Simulation summary

Within HSE06+D3, Rb$_2$Te (space group Pnma) is found to have a V/N of 42.0 Å3/atom.